| Compound | Symmetry | System | Method | Remark | Result |
|---|---|---|---|---|---|
| Hf$_{2}$S$_{4}$Se$_{3}$TeTi$_{2}$ | - | two-dimensional crystal, ε$_{xx}$ = +1.5%, other strain components zero, x ∥ shortest lattice vector | DFT (LDA) | doubtful | electron affinity (EA) 5.58 eV |
| Ga2PBr | R3m | - | rev-vdW-DF2 | - | electron band mass 0.40 mₑ |
| rhombohedral BaO$_{8}$Sr$_{2}$TiW | R3m, no. 160 | - | DFT (PBEsol) | doubtful | electron band mass 2.51 mₑ |
| cubic F$_{6}$HgRb$_{2}$W | Fm-3m, no. 225 | - | SevenNet-l3i5 (machine-learned potential) | - | elastic stiffness coefficient c$_{11}$ 31.28 GPa; elastic stiffness coefficient c$_{12}$ 7.12 GPa; elastic stiffness coefficient c$_{44}$ -5.79 GPa |
| tetragonal CuNaS | P4/nmm, no. 129 | ε$_{biax}$ = +3% in the (001) plane | DFT (PBEsol) | without LO-TO splitting | highest phonon wavenumber at q = 0 (without LO–TO splitting) 265 cm⁻¹ |
| SrGa2As2 | P21/c | -3% biaxial strain in the (001) plane, other dimensions held | DFT (PBEsol) | - | average nearest-neighbor distance 2.589 Å; min. Sr–1NN distance 3.087 Å; longest center-to-vertex distance in the Sr coordination polyhedron 3.953 Å |
| SbGaN2 | P3m1 | - | DFT (r2SCAN) | doubtful: the gap is so narrow that the bands may be crossed or inverted | calculated smallest direct gap 0.577 eV |
| AlVSe4 | I-4 | -2.4% biaxial strain in the (001) plane | PET-OMAD-S+D3(BJ) (machine-learned potential) | - | energy relative to the unstrained structure 3.547 meV atom⁻¹; mean biaxial stress (tension positive) -1.075 GPa |